{"compound": "Ni2Si0.75Fe0.25O4", "space_group": "Fd-3m", "system": "chemically disordered alloy", "method": "r²SCAN+U", "average Si–O nearest-neighbor distance [Å]": 1.66, "average Fe–O nearest-neighbor distance [Å]": 1.90}
{"compound": "Zn2MoO4(Se0.2Te0.8O3)", "space_group": "P21", "system": "random alloy", "method": "r2SCAN", "average Se–O nearest-neighbor distance [Å]": 1.72, "average Te–O nearest-neighbor distance [Å]": 1.89}